optB88-vdW//rev-vdW-DF2 predicts that Ru(C6H6)(chd) adsorbed on Ru(10-15) precovered with 5.9 CO per nm² (1.69 nm² cell, chd: 1,3-cyclohexadiene) (remark: the same calculation in rev-vdW-DF2 missed its lab check on clean surfaces; an adsorbate's ring lies on the surface, and has nearly left its metal) has an adsorption energy, with more negative values meaning stronger binding of -3.84 eV. HISS predicts that a fluorine dopant on an oxygen site complexed with an indium dopant on a hafnium site (F_O–In_Hf) in m-hafnium oxide (O site with Hf coordination number 3 and average bond distance 2.08 Å, supercell moment 1 μB for charge -1, 0 μB for charge -2) (remark: one charge is never the lowest (negative U); it has rearranged away from the named sites; one vibration describes it poorly; from an extrapolated curve; such barriers missed their lab check, and real ones can be far lower) has a classical activation energy for electron capture at charge -1, from the CC diagram of 0.31 eV and an E_b (Marcus), electron capture, q = -1 of 0.09 eV. LAK on r²SCAN geometries gives an O atom (neighbours Ga at 1.83 Å (which has 4 O), Zn at 1.96 Å (3 O), In at 2.09 Å (5 O); 2.73 Å from the defect) at interstitial H (charge -1; as H on metal; nearest metals Zn at 1.6 Å, In at 1.9 Å, In at 3.0 Å, In at 3.4 Å and In at 3.5 Å) in amorphous indium gallium zinc oxide with an atomic ratio of In:Ga:Zn = 3:1:1 (remark: such values missed their lab check; a learned potential made the glass; usually not the lowest form at this charge; the sign means little, as η is near 1) a ¹⁷O QCC (C_Q) of 4.02 MHz and an EFG asymmetry parameter η of 0.91. rev-vdW-DF2 predicts that the decomposition of surface-bound MoOCl₄ to surface-bound MoCl₄ and O on Mo(321) with 16.2 coadsorbed B atoms per nm² (1.11 nm² surface supercell) (remark: this method missed its lab check on clean surfaces' barriers; it may split as it lands; the search may have missed a lower arrangement of the layer; the barrier may be far too high, as the top wasn't joined to the reactant; no saddle, as the path falls straight to the products) has a barrier along the proposed path, relative to the adsorbed reactant of 0.56 eV. r²SCAN+rVV10 predicts that a surface Mg atom (bonded to 5 O, and to F of the adsorbate; 0.1 Å above the adsorbate-free surface's top heavy atom; one of 2 alike) beside intact adsorbed ClF3 on clean MgO(100) (adsorbed at an areal density of 0.71/nm²) (remark: at best metastable, as a reacted form is lower) has a shortest Mg–O bond of 2.03 Å, a longest Mg–O bond length of 2.21 Å and a r(Mg_surf–F_ads) of 2.05 Å. r2SCAN gives an unsupported 0.67-nm-thick nanosheet with (100) faces, made of NbP (niobium phosphide) (I4₁md) (4 atomic layers thick, top surface covered by an ordered hydrogen overlayer at 2.6 atoms nm⁻², T = 300 K, current ∥ [010]) (remark: not checked against measurements) a ballistic-limit G/W of 3.16 G₀/nm, a ballistic electrical conductance divided by cross-section area of 0.365 ×10¹⁵ S/m², a conductance per unit cross section relative to bulk in the ballistic limit of 6.05, a fraction of bulk conductivity at the same constant scattering time of 2.97 and a ballistic conductance relative to the clean film along the same crystal direction of 0.772. r²SCAN+rVV10 predicts that polar orthorhombic (Pca21) ZrO₂ with Ba on 6.25% of the cation sites and Ta on 12.5% of the cation sites (unstressed, a single quasi-random Zr₂₆Ta₄Ba₂O₆₄ supercell, uniform P reversal in which polar and spacer layers trade places) (remark: this method missed its lab check; real films switch at far lower fields) has an ideal coercive field from the steepest point of the switching energy profile, forward of 10.5 MV/cm and a theoretical intrinsic coercivity from the steepest slope of the polarization-reversal path, backward of 9.5 MV/cm. r²SCAN+rVV10 gives the reaction Ge-O + CH3OH → Ge-OCH3 + H-O of one molecule with one Ge-O bond in amorphous GeO2 (at one 1.77 Å bond picked for a low transition state, with the attacked Ge bonded to 4 O, and the leaving O to 2 Ge at an angle of 124° to the bond, with the molecule beside it, before it reacts) (remark: a learned potential made the glass; other bonds change too) a Bader charge on Ge at the site of attack of 2.49 e, a Bader charge q(O) of the leaving atom of -1.26 e, an AIM charge on the oxygen atom from the reactant molecule of -1.21 e and a Bader charge of the transferred hydrogen of 0.66 e. HSE06-D3(BJ)//r²SCAN+rVV10 predicts that the etch step *YBr + HBr(g) → *YBr-Br + H (on 1 O) (HBr splitting its H-Br bond; once the site has reacted with 1 HBr) on bare bixbyite Y2O3(111) (1.94 nm² cell) (remark: not checked against measurements) has an E_rxn (product minus isolated reactants) of -1.85 eV. LAK on r²SCAN geometries predicts that cubic SrTiO3 (Pm-3m) with Sb on 12.5% of the Ti sites (2.1×10²¹ cm⁻³) (periodic array of neutral dopants, at the undoped r2SCAN lattice, no spin-orbit coupling) (remark: not checked against measurements; forms that distort the whole host were lower) has a free-electron count per dopant of 1. r²SCAN+rVV10 gives the reaction Sn-O + H2 → Sn-H + H-O of one molecule with one Sn-O bond in ZnSnO₃ in non-crystalline form (in the product, attacked Sn[5O] on a representative 2 Å bond, leaving O[2Sn, 1Zn] at 126° and 132° to the bond) (remark: a learned potential made the glass; reducing the cations instead may be far more favourable; the attacked bond doesn't fully break) a Bader charge on Sn at the site of attack of 2.34 e, a Bader charge q(O) of the leaving atom of -1.31 e, a Bader charge on the attacking H atom of the molecule of -0.35 e and a Bader charge of the transferred hydrogen of 0.64 e. ωB97X-D3(BJ) predicts that gaseous MgCp(OtBu) (name: (tert-butoxo)(cyclopentadienyl)magnesium) has a zero point energy (ZPE) of 5.729 eV. rev-vdW-DF2//r²SCAN+rVV10 gives the reaction CH3* + H* → CH4(g) (recombinative desorption) at the two atoms of one dimer (Ge-CH3 and Sn-H) on otherwise unpassivated Ge(001)-(2×1) (surface cell area 2.56 nm²) (remark: r2SCAN+rVV10 missed its lab check on barriers; the surface rearranged as it relaxed) an energy barrier of 1.55 eV and an activation energy of the reverse reaction starting from the adsorbed products of 1.55 eV. r²SCAN+rVV10 gives O-deficient orthorhombic Pca2_1 ZrO₂ with uncompensated vacancies on 3.12% of the O sites ((111) thin film, ε_biaxial = +2%, Zr₃₂O₆₂ supercell, coherent switching via Pbcm with oxygen passing through the cation layers) (remark: this method missed its lab check; real films switch at far lower fields) an ideal coercive field from the steepest point of the switching energy profile, forward of 14.1 MV/cm and a theoretical intrinsic coercivity from the steepest slope of the polarization-reversal path, backward of 13.8 MV/cm. r2SCAN gives a molybdenum dopant on a silicon site (Mo_Si) in 3C-silicon carbide (overall spin moment 0 μB when the defect charge is +2, 1 μB when it is +1) (remark: such values missed their lab check) a 0 K emission peak width (FWHM) for capture of a CBM electron by the +2 charge state of 0.38 eV. r²SCAN molecular dynamics predicts that one impact of a neutral 50 eV Ar atom on free sheet of graphene (incident at 75° from the normal, on a line that passes 1.77 Å from C at the top and 1.39 Å from C at the top, slab at 0 K, depths below the host's highest atom, negative above it) (remark: one trajectory, not a mean) has a kinetic energy of the target slab 154 fs into the simulation of 2.23 eV.